According to DFT-HSE06, NaAgGaAlO4 (space group I-4) (remark: doubtful: the cell and its end members may not have kept one structure) has a mixing enthalpy with respect to I-4 Ag2GaAlO4 and I-4 Na2GaAlO4 of 0.639 meV/atom.